Computed values

optB88-vdW//rev-vdW-DF2 predicts that the dissociation of adsorbed HI into adsorbed H and I on Ir(111) with 7.8 preadsorbed CO per nm² (1.03 nm² surface supercell) (remark: the same calculation in rev-vdW-DF2 missed its lab check on clean surfaces' barriers; the layer rearranges into a higher form than its reference, and a lower one may exist; an adsorbed state may be short-lived; the saddle is mainly another motion than the bond's breaking) has an activation barrier from the adsorbed reactant of 0.10 eV.
optB88-vdW//rev-vdW-DF2 predicts that the splitting of surface-bound H₂O into surface-bound OH and one hydrogen adatom on rhodium (211) precovered with methylcyclopentadienyl at an areal density of 1.7 nm⁻² (1.78 nm² surface supercell) (remark: the same calculation in rev-vdW-DF2 missed its lab check on clean surfaces' barriers; the layer rearranges into a lower form than its reference; the layer has a lower arrangement that the search missed; counts from the reactant's rearranged layer) has an activation barrier from the adsorbed reactant of 0.64 eV.
rev-vdW-DF2 gives decomposition of adsorbed Mo(CO)₂ to adsorbed Mo(CO) and adsorbed CO on Mo(110) with 11.6 preadsorbed C atoms per nm² (1.12 nm² surface supercell) (remark: this method missed its lab check on clean surfaces' barriers; the surface itself rearranges; the layer rearranges into a lower form than its reference; the layer has a lower arrangement that the search missed; counts from the reactant's rearranged layer; the search may have missed a lower arrangement of the layer; may include a further rebuilding of the surface) an activation barrier from the adsorbed reactant of 1.27 eV and a reverse activation barrier from the separately adsorbed products of 0.78 eV.
RPBE//rev-vdW-DF2 gives the reaction chd* → cyclo[CH2CHCHCHCHCH]* + H* on Ru(0001) precovered with 1.9 chd per nm² (1.59 nm² cell, chd: 1,3-cyclohexadiene) (remark: the reactant is unbound in this method, so this means little) an activation barrier from the adsorbed reactant of 0.16 eV.